With hybrid DFT (HSE06), we obtain for NiSrZn2 (R3m, no. 160) a volume of 21.5 Å³ per atom.